{"compound": "SbVS4", "space_group": "C2/m", "system": "atomically thin sheet, 1 ML", "method": "r²SCAN+D3(BJ)", "mean distance to the nearest neighbour [Å]": 2.451, "height between the outermost atoms [Å]": 2.890, "lattice constant a [Å]": 3.497, "lattice constant b [Å]": 6.231}
{"compound": "WMo2Ge6", "space_group": "Immm", "method": "GGA-PBEsol", "volume [Å³ per atom]": 14.9}
{"compound": "TiMoAl2", "space_group": "Imm2", "method": "r²SCAN+D3(BJ)-ATM", "formation energy [eV per atom]": -0.30}
{"compound": "Cs2ZnCl5", "space_group": "P4/mmm", "method": "r²SCAN", "volume [Å³ per atom]": 32.4}